Calculated properties

- MgGaScSe2Te2 (C2): DFT (r2SCAN) density 4.208 g/cm3, mean NN distance 2.541 angstrom, lattice parameter a 8.323 angstrom, b lattice parameter 12.10 angstrom, unit-cell parameter c 5.926 angstrom, conventional unit cell angle β 133.1 degrees
- Na2LiTaSSe3 (Cm): DFT (r2SCAN) density 2.690 g/cm3, mean NN distance 2.484 angstrom, lattice parameter a 10.06 angstrom, b lattice parameter 9.867 angstrom, unit-cell parameter c 6.260 angstrom, conventional unit cell angle β 92.76 degrees